BEEF-vdW predicts that La3YBi4 in Cmmm (+2.25% shear strain between [100] and [001]) has a density of states within about 0.2 eV of the Fermi level of 0.127 states/eV per atom, an energy relative to the unstrained cell of 2.862 meV/atom and a shear stress of 1.122 GPa.

SevenNet-l3i5 (machine-learned potential) gives Ag<sub>2</sub>Ba<sub>2</sub>S<sub>2</sub>Se in C2/m (+3% (001) biaxial strain) a volume of 30.1 Å³/atom.

As measured, SiC (P63mc) has a C33 of 553 GPa (4H, 300 K), a C44 of 163 GPa (4H, 300 K), a Poisson's ratio of 0.21 (4-layer polytype, 298 K, 4H or 6H polytype), a Knoop hardness of 23.98 GPa (4-layer polytype, ceramic, 300 g load, mixed 4H/6H, powder with 1.69 wt% O) and a longitudinal speed of sound of 13.5 km/s (4H). As measured, SiC (phase not stated) has a transverse speed of sound of 7.6 km/s (macroscopically isotropic). r2SCAN meta-GGA gives 4H-SiC in P63mc an elastic constant C33 of 578.2 GPa, an elastic constant C44 of 173.0 GPa, a Poisson's ratio (Hill average) of 0.155, a Vickers hardness (empirical estimate) of 30.76 GPa, a longitudinal speed of sound in a polycrystal of 12.44 km/s and a transverse speed of sound in a polycrystal of 7.947 km/s.

r²SCAN0 predicts that Al<sub>3</sub>PSb<sub>2</sub> in P3m1 (1.5 GPa) has a calculated smallest direct gap of 1.976 eV.

HSE06 hybrid DFT gives BaSrTa2N2Se4 in I4mm a calculated smallest direct gap of 0.680 eV.

r2SCAN meta-GGA predicts that Cu<sub>2</sub>SrO<sub>2</sub> in I4<sub>1</sub>/amd (+1% (001) biaxial strain) has an energy relative to the unstrained cell of 0.646 meV/atom and a mean in-plane stress, positive in tension of 0.911 GPa.

r²SCAN+D3(BJ)-ATM predicts that MgCa<sub>2</sub>Te<sub>2</sub>S in Immm (remark: doubtful: it includes the strain energy of another functional's geometry) has an energy of mixing from Ca2MgS3 and Ca2MgTe3 in the Immm structure of 45.40 meV/atom.

AM05 gives MoCr2Al in Fm-3m a density of states within about 0.2 eV of the Fermi level of 0.547 states/eV per atom, a mean Fermi velocity of 2.105 10⁵ m/s, a spin polarisation near the Fermi level of -6.19 % and a largest spin moment on one atom of 1.589 μB.

r²SCAN+D3(BJ)-ATM gives Al<sub>2</sub>GaB<sub>2</sub>N<sub>5</sub> in Cm (sheared by +3.6% between the [001] and [010] axes) a calculated band gap of 3.60 eV.

LAK gives AlZr<sub>2</sub> in I4/mcm a density of states within about 0.2 eV of the Fermi level of 0.975 states/eV per atom.

r2SCAN meta-GGA predicts that LaAg<sub>4</sub>Ba in F-43m has a volume of 24.5 Å³/atom.

DFT (PBEsol) predicts that Ga<sub>4</sub>In<sub>2</sub>AuAgLa<sub>2</sub> in C2 has a density of states within about 0.4 eV of the Fermi level of 0.319 states/eV per atom, a shear modulus (Hill average) of 34.53 GPa, a Young's modulus (Hill average) of 90.63 GPa, a highest zone-centre vibration of the computed cell of 232.8 cm⁻¹, an energy of mixing from LaAuInGa2 and LaAgInGa2 in the Imm2 structure of 1.333 meV/atom and a Poisson's ratio (Hill average) of 0.312.

r2SCAN meta-GGA gives Ca3As2P in P-62m (-0.75% uniaxial strain along [0001]) a mean transverse strain of 0.130 %.

DFT (PBEsol) predicts that HfCuAgSe<sub>3</sub> in Cmcm (in the InCuHfSe<sub>3</sub> lattice) has a mean distance to the nearest neighbour of 2.532 Å and a mean distance from the Ag site to its 12 nearest neighbours of 3.190 Å.

SevenNet-l3i5 (machine-learned potential) gives ordered WIn<sub>0.5</sub>Ga<sub>0.5</sub>O<sub>4</sub> in Imm2 a bulk modulus of 185 GPa.

DFT (PBEsol) predicts that Pb<sub>9</sub>Gd<sub>2</sub>La in P-3m1 has a volume of 28.3 Å³/atom.